Ag5Cu3 (P2/m), +0.8% biaxial strain in the (001) plane by r2SCAN+SOC -> electronic density of states near the Fermi level (within about 0.2 eV) 0.301 states/eV per atom
RuAgCu₂ (P2/m, no. 10) by HSE06 -> electronic density of states near the Fermi level (within about 0.2 eV) 0.205 states/eV per atom, ⟨vF⟩ 9.635 10⁵ m/s